compound	symmetry	case	theory	remark	result
MoNi2	Fd-3m	on the lattice of NbNi2	r²SCAN+rVV10	-	density of states within about 0.2 eV of the Fermi level 1.231 states/eV per atom; spin polarisation near the Fermi level -17.48 %; largest spin moment on one atom 0.653 μB
HgSeSn	Cmme	-2% biaxial strain in the (001) plane	rVV10	-	density of states within about 0.2 eV of the Fermi level 0.126 states/eV per atom; energy relative to the unstrained cell 7.637 meV/atom; mean in-plane stress, positive in tension -2.286 GPa
Au2InNi	P4/mmm	-	vdW-DF-C09	-	density of states within about 0.2 eV of the Fermi level 0.552 states/eV per atom; mean Fermi velocity 5.306 10⁵ m/s
ordered LaTe0.5S0.5	R3m	-	WC	doubtful: the average over energy may be far from the value at the Fermi level itself, and can even change the other way	density of states within about 0.2 eV of the Fermi level 0.236 states/eV per atom
CuGa2Pd	Fm-3m	-	DFT (r2SCAN)	-	density of states within about 0.2 eV of the Fermi level 0.201 states/eV per atom; mean Fermi velocity 12.39 10⁵ m/s; Drude plasma energy (mean over directions) 7.656 eV; resistivity times mean free path, ρλ (mean over directions) 10.64 10⁻¹⁶ Ω m²
BaGa2LuPd2	P-3m1	-	optB88-vdW	-	density of states within about 0.2 eV of the Fermi level 0.702 states/eV per atom
HfTi2O	Cmmm	-	DFT (PBEsol)	-	density of states within about 0.2 eV of the Fermi level 0.513 states/eV per atom; mean Fermi velocity 3.305 10⁵ m/s; shear modulus (Hill average) 100.2 GPa; Young's modulus (Hill average) 249.2 GPa; Poisson's ratio (Hill average) 0.243; longitudinal speed of sound in a polycrystal 5.892 km/s
AlPt3	Pm-3m	-1.6% biaxial strain in the (110) plane	hybrid DFT (HSE06)	-	density of states within about 0.2 eV of the Fermi level 0.525 states/eV per atom; mean Fermi velocity 4.702 10⁵ m/s; energy relative to the unstrained cell 9.397 meV/atom; mean in-plane stress, positive in tension -6.541 GPa
Mg2NbPd3	P4/mmm	+2% biaxial strain in the (100) plane, other dimensions held	hybrid DFT (HSE06)	-	density of states within about 0.2 eV of the Fermi level 0.370 states/eV per atom; mean in-plane stress, positive in tension 5.043 GPa
Al2As3In3N2	R3m	-	r²SCAN+SOC	-	density of states within about 0.2 eV of the Fermi level 0.116 states/eV per atom
ordered NiS0.5Te0.5	P-4m2	on the lattice of Cu2STe	hybrid DFT (HSE06)	-	density of states within about 0.2 eV of the Fermi level 0.936 states/eV per atom; mean Fermi velocity 4.239 10⁵ m/s
CdZnGe2Bi4	I-4	-	DFT (PBEsol)	-	density of states within about 0.2 eV of the Fermi level 0.135 states/eV per atom